Simulation summary

CdPt$_{3}$O$_{6}$ [Cmmm, #65]
functional: DFT-r2SCAN
total (electronic + ionic) dielectric constant: 14.9

Hg3SnF6 [R-3]
functional: rev-vdW-DF2
net magnetization: 0.00 Bohr magnetons per atom